## Nb₃W₃Zn₄ in No. 38, under biaxial strain of -1.2% in the (010) plane
GGA-PBE results
theoretical band gap: 0.00 eV

## FeCoPt in No. 44, [010] axis strained uniaxially by +1%
EAM (force field) results
average volume per atom: 12.1 Å³/atom

## NbCoNiAl in P4mm
GGA-PBE results
ΔHf: -0.41 eV per atom

## Mg₂SbBr in No. 160
SevenNet-0+D3(BJ) (machine-learned potential) results
remark: doubtful: it relaxed to a cell whose proportions differ from the given one's by over 8%
ΔHf: -0.67 eV per atom

## TiO2-II in Pbcn, +0.75% biaxial strain in the (100) plane
GGA-PBE results
remark: doubtful
average electron effective mass: 2.00 m₀
experiment: unstrained TiO2 (anatase, I41/amd): electron mass = 1 m_e (approximate)

## Li₂TaSbO₆ in No. 148
PET-OMat-S (machine-learned potential) results
shear modulus (VRH average): 100.7 GPa
E_VRH: 245.1 GPa
c11: 258.5 GPa
c12: 48.59 GPa
c13: 104.7 GPa
c33: 277.3 GPa

## TiNbCo₄ in No. 216
DFT-LDA results
average volume per atom: 11.7 Å³/atom

## HgCd₅Se₂Te₄ in No. 156
DFT-LDA results
ΔHf: -0.35 eV per atom

## NiFe in P4/nmm
WC results
density of states N(E) averaged over approximately EF ± 0.2 eV: 0.917 states/eV per atom
avg. Fermi velocity vF: 3.035 10⁵ m/s
spin polarization P close to the Fermi level: -38.19 %
largest single-site spin moment (m_max): 2.529 μ_B
experiment: Fe0.5Ni0.5 (alloy, Fm-3m): ordered moment = 2.6 μB (for Fe, neutron diffraction and magnetometry)

## KBiO₂ in No. 166
WC results
theoretical min. direct gap: 1.594 eV

## GdScO3 in Pnma
WC results
net spin moment: 1.40 μB/atom

## GaAlNP in No. 26
DFT-LDA results
average electron effective mass: 0.20 m₀

## Al₂SeS, two-dimensional structure
revPBE results
softest optical mode frequency at q = 0 (negative if unstable): 72.32 cm-1

## V2GeSn in R3m
GGA-PBEsol results
ρ: 6.555 g/cm³
average nearest-neighbor distance: 2.406 Å
cell parameter a: 4.482 Å
lattice parameter c: 12.81 Å
average of the 4 shortest interatomic distances from the V site: 2.521 Å

## Cd₆MgSeTe₆ in No. 8
GGA-PBEsol results
average electron effective mass: 0.06 m₀

## GeSiN₂O in No. 8, -1.5% equibiaxial strain in (001), other strain components zero
HSE03 results
theoretical min. direct gap: 5.415 eV